First-principles data

formula, space group, system, method, remark, result
sphalerite (ZnS), -, "interstitial Ni (Ni_i), under the most favourable growth conditions for the dopant, Δμ_Ni = 0 eV relative to the elemental phase", r2SCAN with HSE06 band edges, a lower state may be missing; the defect may not keep this charge in a larger cell; an unsure finite-size correction; not checked against measurements, defect formation energy at the valence band maximum (q = +3) 0.83 eV
"SiO2(101) (α-cristobalite, 4.9 single silanols/nm²)", -, "reaction Zn-O-H* + InMe3 → Zn-O-InMe2* + CH4 (next cycle's ligand exchange; following O-H* + ZnMe2 → O-ZnMe* + CH4 and then O-ZnMe* + H2O → O-Zn(OH)* + CH4; the grafted Zn is bonded to one O and one OH of the surface), 1.63 nm² surface cell", RPBE//r2SCAN+rVV10, not checked against measurements; other bonds change too, "reaction energy after byproduct desorption, relative to the separated reactants -0.73 eV; ΔE_rxn from separated reactants to products still adsorbed on the surface -0.66 eV; desorption energy E_des of the gaseous product -0.07 eV"
amorphous In-Ga oxide (In:Ga = 2:1), -, "O atom (bonded to 3 In; 3.93 Å from the defect) at an O vacancy holding one H (charge +1; as H on metal; the missing O was bonded to 1 In and 2 Ga; nearest metals Ga at 1.9 Å, Ga at 2.5 Å, In at 2.6 Å, In at 2.9 Å and Ga at 3.6 Å)", HSE06 on r2SCAN geometries, such values missed their lab check; a learned potential made the glass, C_Q (e²qQ/h) of ¹⁷O 4.22 MHz
Si dangling bond (backed by three O) with B in place of the Si near the interface of SiO2 on Si0.5Ge0.5(001) strained to Si, -, at a depth of 3.2 Å in amorphous SiO2 from interface 2, HISS, one site in one model; shallow levels aren't counted, charge state stable throughout the band gap of Si0.5Ge0.5 0.00 e
"hydroxylated monoclinic ZrO2(-111), with 4.5 bridging OH per nm²", -, "reaction O-H* + O-ZrBr3* → (O)2ZrBr2* + HBr (later ligand exchange; following O-H* + ZrBr4 → O-ZrBr3* + HBr; the grafted Zr is bonded to two O and one OH of the surface), 1.33 nm² cell", RPBE//r2SCAN+rVV10, not checked against measurements; may be largely strain; the initial surface has a lower form, "overall reaction energy, products separated 0.84 eV; reaction energy with products still adsorbed 0.87 eV"
"initially bare tetragonal SrTiO3(001), SrO-ended, after adsorbing 0.8 HBr per nm²", -, 1.21 nm² cell, HSE06//r2SCAN+rVV10, -, VBM of the upper half of the slab vs. vacuum -6.03 eV; E_LUMO − E_vac for the upper half of the slab -2.40 eV
the aqueous reaction H2O2 + Al(OH)2(NHAlCl2(H2O))(H2O) → AlCl2(OOH)(H2O) + Al(OH)2(NH2)(H2O), -, "undissociated molecules at 1 mol/L in pure water, no explicit solvent", PBE0-D3(BJ)/SMD//B3LYP-D4, checked against only a few measurements, ΔrG(25 °C) 0.4 kJ mol⁻¹
clean monoclinic HfO2(-111) slab, -, "C atom (in C6H16NSi; bonded to 3 H and C; one of 4 alike) of reacted SiH3(NiPr2) (split into C6H16NSi (on O) and H (on Hf)), coverage = 0.76/nm2", r2SCAN ΔSCF on r2SCAN+rVV10 geometries, not checked against measurements; other products may be lower, "C 1s binding energy shift relative to C bonded to 3 H and C in gas-phase SiH3(NiPr2) -0.25 eV; C 1s chemical shift in the initial-state approximation, referenced to carbon bonded to 3 H and one C in the free SiH3(NiPr2) molecule 0.76 eV"
AlH3Cl* → AlH2Cl* + H* step on Al-terminated D0₂₃-ZrAl3(110), -, -, optB88-vdW//rev-vdW-DF2, the same calculation in rev-vdW-DF2 missed its lab check, reaction barrier measured from the adsorbed reactant 0.07 eV
the reaction Ti(CH3NCH2)(N(CH3)2)2(Cp)* → Ti(N(CH3)2)2(Cp)* + CH3NCH2* on Si/Ti-terminated C54-TiSi2(131) (axes a < b < c), -, -, optB88-vdW//rev-vdW-DF2, this method puts whole depositions too far uphill; a bond is so stretched that an adsorbate may be little more than its pieces, reaction energy with each species adsorbed separately -1.73 eV
amorphous In2O3, -, "reaction In-O + H2S → In-SH + H-O of one molecule with one In-O bond, at one 2.15 Å bond picked as typical, with the attacked In bonded to 6 O, and the leaving O to 3 In at angles of 90° and 119° to the bond", r2SCAN on r2SCAN+rVV10 geometries, the same calculation in r2SCAN+rVV10 missed its lab check on reaction energies; a learned potential made the glass; other bonds change too; the search is unsure in glasses with a metal; the molecule falls apart with no barrier, "energy of reaction from the separated gas molecule and glass, negative when energetically favored 2.04 eV"
reactant complex of the gas-phase protolysis Cu(iPr-amd) + (CH3)2NNH2 → Cu(CH3N(CH3)NH) + HiPr-amd, -, "singlet; HiPr-amd: N,N'-diisopropylacetamidine, iPr-amd: N,N'-diisopropylacetamidinate", r2SCAN-D4//ωB97X-D3(BJ), not checked against measurements, enthalpy relative to the separated reactants at 298 K -152.3 kJ mol⁻¹
gaseous H2NCH2CH2NH2, -, name: ethylenediamine, binary-encounter-Bethe (BEB) theory on G0W0 levels//ωB97X-D3(BJ), not checked against measurements, total electron impact ionisation cross-section at 10 eV 0.0879 Å²; total electron impact ionisation cross-section at 12 eV 0.575 Å²; total electron impact ionisation cross-section at 15 eV 1.61 Å²; total electron impact ionisation cross-section at 20 eV 3.94 Å²; total electron impact ionisation cross-section at 30 eV 7.57 Å²; total electron impact ionisation cross-section at 50 eV 10.7 Å²
amorphous Ga-Zn oxide (Ga:Zn = 1:5), -, "H atom (of a hydroxyl; nearest O at 0.987 and 1.84 Å; its O has Zn at 1.97 Å (which has 4 O), Zn at 2.04 Å (4 O), Zn at 2.12 Å (5 O)) at interstitial H (charge +1; as a hydroxyl; nearest metals Zn at 2.4 Å, Zn at 2.4 Å, Zn at 2.5 Å, Zn at 2.5 Å and Zn at 2.7 Å)", LAK on r2SCAN geometries, "such values missed their lab check, which had only other elements; a learned potential made the glass", C_Q (e²qQ/h) of ²H 0.226 MHz; quadrupolar asymmetry 0.05
ScN (scandium nitride), "Fm-3m, #225", "under uniaxial tension along [110], all other stress components relaxed", r²SCAN, past the first instability in r2SCAN, Cauchy stress at 37.5% tensile strain 45.9 GPa
AlN(10-10) with NH2 and H coadsorbed one per site on all first-layer Al and N atoms respectively, -, "band of the Al-N stretch of NH2 bonded to Al and Hf (mixed with the antisymmetric Al-N stretch of NH bonded to three Al; one mode per cell) at the reacting site after the step N-H* + HfCl4 → N-HfCl3* + HCl, 0.9 nm² supercell", rev-vdW-DF2, the product may have lower forms, harmonic vibrational frequency 607 cm^-1
(CH3)2NNH2(a) → CH3N(CH2)NH2(a) + H(a) on the Ru(0001) surface with a preadsorbed chlorine density of 5.9 atoms/nm², -, 1.02 nm² surface supercell, rev-vdW-DF2, -, "C–H distance in the transition state, breaking bond 1.46 Å; absolute value of the transition-state imaginary frequency, frozen slab 859 cm^-1; net QTAIM charge on the adsorbate in the transition state 0.17 e; ZPVE correction to the forward barrier height -0.13 eV"
bare anatase TiO2(101), -, "recoil ejection of O from the surface, 1.16 nm² slab at 0 K, outermost O with 2 bonds to substrate Ti, launched at 9.947 eV along the outward normal, single run", r2SCAN molecular dynamics, -, normal kinetic energy of the O atom at 5.09 fs 7.91 eV; normal kinetic energy of the O atom at 11.2 fs 4.74 eV; normal kinetic energy of the O atom at 18.98 fs 3.05 eV; normal kinetic energy of the O atom at 26.69 fs 2.14 eV; normal kinetic energy of the O atom at 37.64 fs 1.35 eV; normal kinetic energy of the O atom at 52.86 fs 0.84 eV
amorphous phase of In-Ga-Zn-O with 1:4:1 cation stoichiometry, -, "O atom (bonded to 1 In and 2 Ga; 2.87 Å from the defect) at an O vacancy holding one H (charge +1; as H on metal; the missing O was bonded to 1 In, 1 Ga and 1 Zn; nearest metals Ga at 1.9 Å, In at 2.1 Å, Zn at 2.2 Å, Ga at 3.5 Å and Zn at 3.6 Å)", r²SCAN, "not checked against measurements; a learned potential made the glass; without the cell's charged background, about 0.2 eV higher per unit of positive charge; with the core hole its sign may differ", initial-state contribution to the O 1s binding energy shift from the average over O atoms in the defect-free film 0.29 eV; initial-state chemical shift of the O 1s XPS binding energy from the same atom's defect-free value 0.16 eV
reaction Mo(CH2CHCH2)Cp(CO)2* → Mo(CH2CCH2)Cp(CO)2* + H* on Mo(321) precovered with 6.6 CO per nm², -, 1.67 nm² surface supercell, rev-vdW-DF2, "the barrier may be far too high, as the path may not begin at the reactant's lowest pose", "C–H distance in the transition state, breaking bond 1.52 Å; absolute value of the transition-state imaginary frequency, frozen slab 627 cm^-1; net QTAIM charge on the adsorbate in the transition state -2.41 e; ZPVE correction to the forward barrier height -0.01 eV"
P_Ta in a-TaC, -, unweighted average over sites, RPBE on r2SCAN geometries, not checked against measurements; a learned potential made the glass, substitution energy relative to bulk P and bulk Ta 2.95 eV
Ga-Zn-O in the amorphous phase (Ga:Zn at. ratio 5:1), -, "O atom (of a hydroxyl; neighbours Ga at 1.88 Å (which has 5 O), Ga at 2.07 Å (5 O); H at 0.989 Å; 0.99 Å from the defect) at interstitial H (charge -1; as a hydroxyl; nearest metals Ga at 2.3 Å, Ga at 2.6 Å, Ga at 2.7 Å, Zn at 3.0 Å and Ga at 3.2 Å)", r²SCAN, "not checked against measurements; a learned potential made the glass; metals trap two of the electrons; includes a lasting rearrangement of the glass; without the cell's charged background, about 0.2 eV higher per unit of positive charge; with the core hole its sign may differ", initial-state contribution to the O 1s binding energy shift from the average over O atoms in the defect-free film 0.16 eV; initial-state chemical shift of the O 1s XPS binding energy from the same atom's defect-free value 0.12 eV
Pd-Al compound Pd2Al3, "P-3m1, #164", "isolated 1.17 nm thick (10-10) slab, 10 atomic planes, top and bottom surfaces terminated by aluminum", PBEsol on rescaled r2SCAN geometries, -, N(EF) 0.251 states/(eV atom)
"monoclinic Hf0.5Zr0.5O2, space group P21/c, doped with sodium (6.25% of cation sites) and containing 4.69% compensating oxygen vacancies", -, "fully relaxed Hf15Zr15Na2O61 supercell, one special quasi-random structure", DFT-LDA, not checked against measurements, average high-frequency dielectric constant ε∞ 4.91